Relaxed structures from a DFT study of Te on P's site at the P core of the 90° Shockley partial in InP (F-43m)

They can include metastable forms and reference structures, such as a clean host or a free molecule. Learned potentials proposed many of the starting structures, and made any amorphous part.

The defect in the dipole's cell (In288P287Te, net moment 1 μB), relaxed in r2SCAN:
576
Lattice="20.4103 -20.5032 0.021 22.9027 20.5032 -0.0398 0 0 16.707" pbc="T T T"
P 11.417 -10.669 0.019
In 21.092 -9.826 0.005
P 21.131 -7.267 0.008
P 28.304 -7.267 0.009
In 8.951 -6.362 0.015
In 23.539 -6.407 0.007
In 30.705 -6.439 0.029
P 30.784 -3.881 0.028
P 37.703 -3.933 -0.012
P 8.851 -3.809 0.013
P 23.67 -3.849 0.011
In 18.919 -2.991 0.005
In 26.072 -2.976 0.006
P 19.341 -0.457 -0.001
P 26.5 -0.441 -0.003
In 8.182 0.408 0.033
In 21.741 0.435 -0.008
P 36.908 2.936 0.005
P 22.043 2.985 0.005
P 29.365 2.951 0.038
In 17.369 3.898 0.001
In 24.448 3.866 0.024
P 17.439 6.44 0.007
P 24.593 6.422 0.003
P 31.886 6.352 0.041
In 19.827 7.282 0
In 27.003 7.302 0.029
In 34.313 7.251 -0.013
P 12.647 9.789 -0.013
P 19.841 9.832 0.001
P 27.048 9.852 0
In 15.04 10.625 0.03
In 22.233 10.697 -0.01
In 29.474 10.692 0.007
P 22.184 13.253 -0.023
P 29.441 13.252 -0.019
In 17.392 14.023 -0.011
In 24.586 14.109 -0.027
P 3.537 -0.439 0.062
In 31.845 3.772 0.117
P 15.008 13.172 0.079
In 14.534 0.592 0.199
In 33.184 -3.089 0.259
P 33.925 -0.611 0.849
In 12.046 0.596 1.466
P 35.992 -0.631 1.718
P 12.748 -3.72 1.93
In 12.671 -6.297 2.03
P 29.999 -0.486 2.008
In 40.871 0.45 2.034
P 11.418 3.039 2.015
In 6.755 3.898 2.031
In 13.78 3.94 2.049
In 9.065 7.281 2.032
P 20.847 16.641 2.048
In 23.231 17.513 2.041
P 22.858 20.058 2.042
P 17.639 -17.506 2.087
In 20.047 -16.645 2.092
P 19.918 -14.092 2.091
P 27.083 -14.06 2.068
In 15.033 -13.267 2.094
In 22.325 -13.239 2.091
P 15.035 -10.688 2.091
P 22.288 -10.683 2.09
P 29.449 -10.681 2.081
In 31.86 -9.904 2.091
In 10.215 -9.761 2.113
In 17.464 -9.826 2.095
In 24.688 -9.82 2.093
P 31.848 -7.369 2.097
P 17.512 -7.26 2.102
P 24.721 -7.266 2.092
P 10.23 -7.176 2.1
In 19.938 -6.409 2.099
In 27.122 -6.421 2.092
P 27.222 -3.865 2.086
P 5.224 -3.813 2.101
P 20.082 -3.849 2.108
In 36.513 -3.141 2.083
In 22.504 -2.975 2.097
In 29.619 -3.031 2.097
In 7.647 -2.911 2.139
In 15.273 -2.931 2.063
P 15.893 -0.444 2.121
P 22.875 -0.43 2.098
In 4.786 0.433 2.127
In 18.263 0.421 2.117
In 25.295 0.452 2.06
P 4.393 2.978 2.067
P 18.492 2.978 2.091
P 25.684 2.996 2.09
In 35.541 3.72 2.07
In 28.141 3.835 2.121
In 20.88 3.854 2.1
P 35.508 6.317 2.063
P 20.999 6.41 2.091
P 28.232 6.404 2.096
P 13.838 6.473 2.083
In 30.67 7.241 2.131
In 16.241 7.26 2.095
In 23.396 7.285 2.093
P 16.245 9.804 2.111
P 23.434 9.844 2.082
P 30.705 9.822 2.093
In 18.634 10.66 2.09
In 25.839 10.714 2.088
P 18.589 13.211 2.085
P 25.81 13.271 2.069
In 20.972 14.086 2.069
In 28.228 14.133 2.072
In 34.227 -6.54 2.212
P 33.028 2.872 2.239
P 7.238 -0.374 2.252
P 34.167 -4.002 2.385
In 32.322 0.397 2.598
P 12.31 -0.42 3.855
P 39.577 -0.436 4.039
In 37.096 0.425 3.954
In 11.64 -2.884 4.089
In 1.146 0.436 4.147
In 28.819 0.413 4.06
P 14.911 2.97 4.124
P 36.853 2.969 4.133
P 7.872 3.106 4.142
In 39.293 3.84 4.12
In 10.262 3.939 4.115
P 10.255 6.481 4.123
P 24.443 16.654 4.135
In 19.643 17.527 4.119
P 21.237 -17.518 4.177
In 23.635 -16.658 4.181
P 16.28 -14.104 4.174
P 23.51 -14.105 4.179
In 18.702 -13.246 4.176
In 25.904 -13.25 4.174
P 11.42 -10.679 4.191
P 18.678 -10.687 4.177
P 25.856 -10.698 4.178
In 28.253 -9.873 4.174
In 13.835 -9.767 4.17
In 21.093 -9.831 4.178
P 21.139 -7.273 4.18
P 28.249 -7.332 4.181
P 13.858 -7.184 4.151
In 30.662 -6.596 4.187
In 16.308 -6.367 4.186
In 23.545 -6.405 4.178
In 9.03 -6.234 4.191
P 30.636 -4.073 4.166
P 37.711 -3.905 4.181
P 16.422 -3.805 4.197
P 23.681 -3.849 4.178
P 9.064 -3.63 4.197
In 3.943 -2.987 4.18
In 18.887 -2.97 4.191
In 26.087 -2.988 4.172
P 3.546 -0.445 4.172
P 26.427 -0.439 4.158
In 14.704 0.398 4.198
In 21.745 0.439 4.213
P 29.356 2.938 4.197
P 22.069 2.989 4.182
In 17.296 3.828 4.168
In 24.483 3.867 4.175
P 31.879 6.349 4.235
P 17.404 6.385 4.181
P 24.607 6.428 4.175
In 34.309 7.238 4.157
In 12.653 7.284 4.172
In 19.796 7.25 4.176
In 27.024 7.295 4.175
P 12.643 9.822 4.176
P 19.826 9.805 4.174
P 27.076 9.862 4.167
In 15.051 10.61 4.206
In 22.218 10.681 4.17
In 29.5 10.739 4.17
P 22.176 13.237 4.157
P 29.509 13.318 4.154
In 17.396 14.042 4.176
In 24.574 14.102 4.153
P 19.326 -0.436 4.255
In 31.851 3.767 4.322
P 15.031 13.149 4.25
In 8.359 0.589 4.381
In 32.925 -3.13 4.463
P 32.247 -0.638 5.096
In 10.841 0.589 5.655
P 30.183 -0.634 5.966
P 36.145 -0.503 6.096
In 40.827 0.433 6.132
P 17.61 -17.517 6.247
In 29.59 -3.131 6.243
P 11.425 3.037 6.179
In 13.814 3.856 6.228
In 28.12 3.855 6.231
P 13.831 6.412 6.244
P 35.561 6.405 6.244
In 9.066 7.276 6.224
In 25.836 10.699 6.248
P 25.801 13.254 6.239
In 20.972 14.096 6.24
In 28.217 14.109 6.237
P 20.841 16.654 6.21
In 23.227 17.527 6.219
P 22.857 20.076 6.186
In 20.027 -16.659 6.259
P 19.907 -14.102 6.267
P 27.082 -14.065 6.277
In 15.078 -13.22 6.263
In 22.316 -13.249 6.268
P 15.055 -10.654 6.254
P 22.28 -10.691 6.269
P 29.45 -10.681 6.265
In 31.856 -9.884 6.289
In 10.218 -9.763 6.276
In 17.483 -9.813 6.264
In 24.679 -9.828 6.263
P 17.53 -7.254 6.259
P 24.709 -7.274 6.27
P 31.849 -7.345 6.296
P 10.23 -7.178 6.276
In 27.113 -6.451 6.272
In 19.955 -6.405 6.267
In 12.67 -6.299 6.263
P 27.193 -3.896 6.271
P 5.204 -3.843 6.259
P 20.103 -3.849 6.264
P 12.736 -3.717 6.271
In 36.513 -3.052 6.25
In 22.527 -2.979 6.27
In 7.614 -2.918 6.263
In 15.24 -2.914 6.306
P 6.992 -0.433 6.315
P 22.941 -0.438 6.28
In 4.627 0.427 6.296
In 18.093 0.431 6.325
In 25.347 0.458 6.269
P 4.383 2.984 6.257
P 18.465 2.976 6.263
P 25.679 3.006 6.267
In 20.864 3.845 6.256
In 35.643 3.844 6.261
In 6.756 3.889 6.258
P 20.991 6.405 6.264
P 28.228 6.418 6.266
In 16.226 7.24 6.27
In 23.391 7.277 6.257
In 30.66 7.273 6.292
P 16.243 9.787 6.29
P 23.429 9.835 6.256
P 30.7 9.844 6.264
In 18.632 10.647 6.262
P 18.596 13.198 6.254
In 34.24 -6.537 6.352
P 15.637 -0.377 6.426
P 33.223 2.937 6.413
P 34.199 -3.994 6.45
In 33.861 0.452 6.763
P 10.57 -0.436 8.03
In 37.373 0.397 8.139
In 29.128 0.406 8.231
In 25.896 -13.2 8.349
In 13.848 -9.795 8.35
P 13.894 -7.227 8.327
P 37.706 -3.934 8.324
P 16.48 -3.842 8.35
In 11.268 -2.902 8.261
P 39.759 -0.454 8.265
P 26.64 -0.44 8.276
In 1.113 0.43 8.349
In 21.752 0.436 8.343
P 36.902 2.934 8.316
P 7.93 2.982 8.324
P 22.043 2.988 8.347
P 29.408 2.961 8.278
P 14.993 3.105 8.341
In 10.289 3.895 8.279
In 24.446 3.871 8.33
In 39.31 3.856 8.309
P 10.252 6.441 8.306
In 12.653 7.248 8.331
In 27.004 7.298 8.337
In 34.322 7.259 8.338
P 12.646 9.79 8.345
P 27.049 9.849 8.343
In 22.231 10.7 8.344
P 22.183 13.256 8.333
P 29.441 13.251 8.335
In 17.394 14.022 8.337
In 24.586 14.111 8.329
P 24.457 16.666 8.308
In 19.648 17.493 8.306
P 21.22 -17.52 8.352
In 23.617 -16.656 8.36
P 16.289 -14.088 8.354
P 23.513 -14.097 8.357
In 18.709 -13.234 8.357
P 11.42 -10.663 8.37
P 18.68 -10.674 8.357
P 25.874 -10.652 8.353
In 21.095 -9.822 8.358
In 28.278 -9.82 8.351
P 21.14 -7.261 8.361
P 28.306 -7.266 8.361
In 8.951 -6.362 8.366
In 16.336 -6.395 8.352
In 23.55 -6.4 8.362
In 30.712 -6.448 8.376
P 30.796 -3.884 8.354
P 8.85 -3.809 8.367
P 23.698 -3.838 8.361
In 3.966 -2.975 8.355
In 18.925 -2.988 8.358
In 26.111 -2.974 8.362
P 19.35 -0.453 8.354
P 3.536 -0.439 8.417
In 8.182 0.407 8.388
In 31.888 3.798 8.449
In 17.366 3.902 8.357
P 17.436 6.444 8.362
P 24.592 6.425 8.35
P 31.892 6.37 8.373
In 19.823 7.286 8.353
P 19.839 9.835 8.356
In 15.043 10.614 8.378
In 29.474 10.691 8.355
P 15.014 13.158 8.42
In 33.2 -3.1 8.606
In 14.53 0.595 8.557
P 33.961 -0.625 9.17
In 12.044 0.597 9.822
P 36.018 -0.638 10.056
In 28.039 3.895 10.224
P 12.75 -3.716 10.282
P 17.63 -17.505 10.432
In 20.041 -16.646 10.442
P 19.917 -14.092 10.443
P 27.082 -14.058 10.422
In 15.047 -13.257 10.445
In 22.324 -13.238 10.444
P 15.044 -10.679 10.444
P 22.29 -10.682 10.444
P 29.447 -10.678 10.436
In 31.856 -9.896 10.448
In 17.472 -9.82 10.447
In 24.69 -9.819 10.446
P 24.727 -7.264 10.447
In 27.129 -6.419 10.448
In 12.674 -6.293 10.381
P 27.247 -3.86 10.449
In 36.531 -3.15 10.427
In 22.522 -2.972 10.443
In 15.276 -2.927 10.415
P 30.113 -0.522 10.374
P 22.938 -0.428 10.424
In 25.384 0.426 10.351
In 40.856 0.449 10.379
P 4.391 2.978 10.422
P 11.418 3.04 10.371
P 18.497 2.982 10.443
P 25.655 2.987 10.413
In 35.595 3.731 10.4
In 6.754 3.898 10.385
In 13.779 3.941 10.405
In 20.885 3.857 10.447
P 35.526 6.329 10.412
P 20.998 6.413 10.443
P 28.236 6.429 10.424
P 13.837 6.474 10.439
In 9.064 7.283 10.387
In 23.394 7.288 10.437
P 23.434 9.844 10.435
P 30.708 9.824 10.445
In 18.631 10.663 10.445
In 25.842 10.707 10.435
P 18.585 13.214 10.439
P 25.811 13.265 10.422
In 20.969 14.088 10.423
In 28.228 14.131 10.427
P 20.841 16.643 10.4
In 23.227 17.514 10.395
P 22.847 20.059 10.392
In 10.219 -9.755 10.462
P 31.843 -7.36 10.458
P 17.52 -7.254 10.454
P 10.231 -7.172 10.453
In 19.947 -6.404 10.45
P 5.223 -3.814 10.456
P 20.097 -3.843 10.457
In 29.665 -3.07 10.454
In 7.645 -2.912 10.493
P 15.895 -0.441 10.473
In 4.784 0.433 10.482
In 18.265 0.425 10.467
P 33.101 2.879 10.547
In 30.691 7.245 10.462
In 16.241 7.262 10.451
P 16.243 9.806 10.468
In 34.234 -6.567 10.553
P 7.237 -0.375 10.606
P 34.196 -4.038 10.706
In 32.472 0.386 10.981
P 12.312 -0.419 12.21
In 37.088 0.418 12.314
In 11.641 -2.884 12.442
P 39.573 -0.436 12.393
P 21.231 -17.517 12.529
In 23.631 -16.657 12.535
P 16.282 -14.105 12.529
P 23.51 -14.103 12.533
In 18.703 -13.247 12.531
In 25.904 -13.246 12.528
P 18.679 -10.688 12.531
P 25.859 -10.693 12.532
P 11.435 -10.65 12.545
In 28.256 -9.861 12.529
In 13.851 -9.751 12.523
In 21.093 -9.834 12.533
P 21.137 -7.277 12.533
P 28.257 -7.319 12.539
P 13.865 -7.172 12.504
In 16.316 -6.36 12.538
In 23.542 -6.415 12.534
In 9.03 -6.234 12.545
P 23.672 -3.861 12.533
P 37.708 -3.905 12.54
P 16.428 -3.798 12.546
In 3.939 -2.987 12.533
In 18.894 -2.966 12.537
In 26.078 -3.025 12.54
P 26.392 -0.473 12.51
P 3.539 -0.446 12.525
In 28.844 0.083 12.484
In 1.137 0.436 12.498
In 21.773 0.435 12.537
P 14.915 2.971 12.477
P 22.078 2.987 12.527
P 36.859 2.967 12.489
P 7.872 3.106 12.496
In 17.302 3.83 12.522
In 39.298 3.837 12.476
In 10.261 3.941 12.469
In 24.486 3.871 12.524
P 17.405 6.388 12.537
P 24.604 6.427 12.523
P 10.254 6.482 12.477
In 12.651 7.289 12.526
In 19.797 7.252 12.531
In 27.016 7.287 12.521
In 34.356 7.28 12.509
P 12.641 9.827 12.531
P 19.825 9.807 12.529
P 27.079 9.853 12.517
In 22.217 10.681 12.524
In 29.502 10.735 12.525
P 22.173 13.237 12.511
P 29.509 13.314 12.508
In 17.391 14.043 12.532
In 24.573 14.099 12.506
P 24.439 16.652 12.488
In 19.64 17.527 12.474
In 30.666 -6.556 12.551
P 30.68 -4.035 12.554
P 9.064 -3.63 12.551
P 19.347 -0.434 12.594
In 14.706 0.399 12.55
Te 29.408 2.935 12.555
P 31.917 6.41 12.59
In 15.049 10.613 12.565
P 15.027 13.15 12.61
In 8.359 0.589 12.735
In 32.191 3.875 12.689
In 33.005 -3.098 12.769
P 32.378 -0.658 13.332
In 10.841 0.59 14.009
P 30.224 -0.582 14.484
P 36.199 -0.503 14.489
In 40.821 0.431 14.49
P 11.427 3.038 14.532
P 22.853 20.075 14.54
P 17.606 -17.518 14.609
In 20.024 -16.66 14.615
P 19.907 -14.103 14.622
P 27.082 -14.064 14.63
In 15.085 -13.217 14.619
In 22.316 -13.249 14.622
P 15.057 -10.652 14.608
P 22.281 -10.69 14.624
P 29.451 -10.678 14.619
In 31.854 -9.873 14.644
In 10.22 -9.759 14.635
In 17.485 -9.813 14.618
In 24.681 -9.825 14.618
P 17.528 -7.255 14.612
P 24.713 -7.271 14.626
P 10.23 -7.176 14.631
In 19.952 -6.406 14.62
In 27.116 -6.434 14.63
In 12.672 -6.297 14.618
P 20.094 -3.851 14.615
P 27.214 -3.881 14.64
P 5.203 -3.844 14.611
P 12.738 -3.715 14.624
In 29.612 -3.061 14.63
In 36.515 -3.056 14.618
In 22.516 -2.983 14.623
In 7.613 -2.919 14.616
P 22.92 -0.441 14.625
In 4.625 0.427 14.647
In 25.326 0.438 14.643
P 4.382 2.984 14.609
P 18.475 2.974 14.614
P 25.641 2.998 14.635
In 20.877 3.84 14.611
In 35.691 3.844 14.645
In 6.755 3.89 14.611
In 13.816 3.857 14.58
P 13.833 6.412 14.595
P 20.995 6.4 14.616
P 35.57 6.406 14.603
P 28.223 6.463 14.636
In 16.226 7.244 14.627
In 9.066 7.279 14.578
In 23.393 7.272 14.617
P 23.431 9.83 14.609
P 30.703 9.842 14.621
In 18.631 10.649 14.618
In 25.839 10.69 14.603
P 18.593 13.199 14.611
P 25.802 13.247 14.591
In 20.969 14.096 14.595
In 28.217 14.108 14.59
P 20.836 16.654 14.568
In 23.223 17.526 14.573
P 31.847 -7.335 14.655
In 34.237 -6.523 14.713
In 15.243 -2.913 14.657
P 6.991 -0.433 14.667
In 18.105 0.429 14.668
In 30.677 7.271 14.675
P 16.241 9.792 14.65
P 34.197 -3.985 14.811
P 15.647 -0.377 14.774
P 33.279 2.928 14.828
In 28.01 3.942 14.84
In 33.885 0.408 15.076
P 10.57 -0.436 16.383
In 37.389 0.404 16.532
In 11.269 -2.902 16.615
P 39.77 -0.455 16.634
In 28.967 0.395 16.555
In 10.289 3.895 16.631
P 21.221 -17.52 16.706
In 23.617 -16.656 16.713
P 16.288 -14.088 16.712
P 23.513 -14.098 16.711
In 18.708 -13.236 16.713
In 25.896 -13.2 16.702
P 18.676 -10.676 16.712
P 25.874 -10.652 16.708
In 13.844 -9.8 16.704
In 28.278 -9.819 16.704
P 13.891 -7.231 16.681
In 16.332 -6.398 16.706
P 16.475 -3.845 16.703
In 3.966 -2.976 16.707
In 1.114 0.429 16.701
P 7.93 2.982 16.676
P 14.995 3.103 16.692
In 39.315 3.857 16.678
P 10.253 6.441 16.657
In 12.654 7.248 16.682
P 24.458 16.664 16.659
In 19.646 17.492 16.668
